Task: estimate the r2SCAN meta-GGA result for a (11-20) slab of CrLiSe2 (parent-cubic {110} orientation, with a thickness of about 7 Å).
Answer: maximum local spin moment 3.101 Bohr magnetons

Task: estimate the r2SCAN meta-GGA result for Ni3Co4Ru (Pmm2).
Answer: net magnetization 1.30 μ_B/atom

Experiment gives Sb2OS2 (kermesite, P-1) a refractive index of 2.75 (at 589 nm, anisotropic crystal).
Q: What does r²SCAN+D3(BJ) give for Sb2OS2 (P4/nmm)?
A: The strong-absorption onset (α = 10 μm⁻¹) is 0.748 eV, the R at 589 nm is 51.78 %, the real refractive index (589 nm) is 3.243, the extinction coefficient at 589 nm is 2.983, the real refractive index (193 nm) is 1.188 and the extinction coefficient at 193 nm is 2.302.

Q: What does HSE06 hybrid DFT give for Ag substituting for Hg (next to 2 Se and 2 Te) in Cd3Hg2Se4Te (P1) (1 in 6)?
A: The calculated widest gap in the density of states around EF is 0.454 eV and the calculated energy of the lowest unoccupied state relative to the highest occupied state is 0.000 eV.

Task: estimate the r²SCAN+D3(BJ) result for the (100) surface plane of Al2ZnW (I-4m2) (9.2 Å thick film).
Answer: specific surface energy 2.79 J m-2

Q: What does r2SCAN meta-GGA give for P on the Pt site in PtTe (R-3m) (1 out of 14)?
A: The near-Fermi-level density of states (DOS, window half-width ≈ 0.4 eV) is 0.461 states/eV per atom.

Q: What does HSE12 give for neutral antisite Zn on the La sublattice in Zn2Cu2La (I4/mmm) (25-site supercell)?
A: The near-Fermi-level density of states (DOS, window half-width ≈ 0.4 eV) is 0.440 states/eV per atom.

Q: What does DFT (PBEsol) give for a (10-10) slab of SnAgY (t ≈ 8 Å, outermost Ag atoms replaced with Cd)?
A: The near-Fermi-level density of states (DOS, window half-width ≈ 0.2 eV) is 0.748 states/eV per atom.

Q: What does DFT-LDA give for a two-dimensional crystal of 1T-PdSe2 (3L)?
A: The near-Fermi-level density of states (DOS, window half-width ≈ 0.2 eV) is 0.436 states/eV per atom.

Q: What does DFT (PBEsol) give for the (001) surface plane of α-Na3SbS4 (10.8 Å thick film)?
A: The ionisation energy is 6.18 eV.

Q: What does r2SCAN meta-GGA give for a neutral Hf vacancy in MgHfNi4 (F-43m) (24-atom cell)?
A: The near-Fermi-level density of states (DOS, window half-width ≈ 0.4 eV) is 0.846 states/eV per atom.

Task: estimate the r²SCAN+SOC result for a neutral S vacancy (site 1 of 3) in Y6BS5 (C2/m) (36-atom cell).
Answer: near-Fermi-level density of states (DOS, window half-width ≈ 0.4 eV) 0.321 states/eV per atom

Task: estimate the r²SCANh result for a neutral missing F atom (6-fold site) in PdK2CsF5 (P4/mbm) (36-site supercell).
Answer: calculated widest gap in the density of states around EF 2.908 eV, calculated energy of the lowest unoccupied state relative to the highest occupied state 2.908 eV, cell spin magnetic moment 1 Bohr magnetons and maximum local spin moment 0.660 Bohr magnetons

Q: What does DFT (PBEsol) give for NbV5 (P-3m1) (remark: without LO-TO splitting)?
A: The maximum zone-center phonon frequency (no LO-TO splitting) is 273 1/cm.

Q: What does EAM (force field) give for Ag4Pd5Pt (P4/mmm)?
A: The bulk modulus B is 152 GPa.

Q: What does DFT (PBEsol) give for a neutral missing Te atom (site 1 of 3) in Hg6SSe2Te3 (P1) (36-site supercell)?
A: The average outward displacement of the defect's nearest neighbors is -0.463 Å and the greatest distance moved by any host atom is 0.900 Å.